Simulation summary

crystal & space group & case & method & remark & valence band maximum below the vacuum level [eV] \\
\hline
hexagonal LaH$_3$O$_3$ & - & (0001)-oriented surface, 7.6-Å-thick slab & MS1 & - & 5.6 \\
Ba3 C3 Ir1 N3 & P6$_3$/m & (0001)-oriented surface, 11.4-Å-thick slab & HSE06 & - & 2.0 \\
In2AlSb3 & Imm2 & (010) surface, 13.5 Å film & vdW-DF3-opt2 & - & 4.7 \\
Al3 As3 Ga2 Sb2 & Imm2 & (100)-oriented surface, 4.1-Å-thick slab & MS-B86bl & - & 4.9 \\
Al1 Ge1 Te3 & - & neutral Ge vacancy defect (Vac$_\text{Ge}$) in a sheet, 40-atom supercell & HSE06 & doubtful & 5.8 \\
titanium selenide (TiSe$_2$) & - & film with its surfaces parallel to the (001) planes, ≈8-Å-thick layer & sX-LDA & - & 5.8 \\
barium indium lead phosphide (Ba$_2$InPbP) & - & film with its surfaces parallel to the (010) planes, approximately 10 Å thick, indexed in the unit cell of the ordered structure & HSEsol & doubtful: this k-mesh is coarse for a metal & 3.5 \\
As1 Se2 & - & 2D sheet & LDA & - & 5.2 \\
HfSeTe & P21/m & sheet, 1 layer & HSEsol & doubtful: this k-mesh is coarse for a metal & 5.3 \\
Ge1 O1 & - & Ge-site Al (Al$_\text{Ge}$) in a sheet, with 25% aluminum & LAK & doubtful & 4.3 \\
B1 Cs1 F4 & Pnma & (001)-oriented surface, 11.5-Å-thick slab & vdW-DF3-opt1 & - & 8.6 \\
copper fluoride (CuF$_3$) & - & neutral Cu vacancy defect (Vac$_\text{Cu}$) in a sheet, 32-atom supercell & r2SCAN+D3(BJ)-ATM & - & 10.2 \\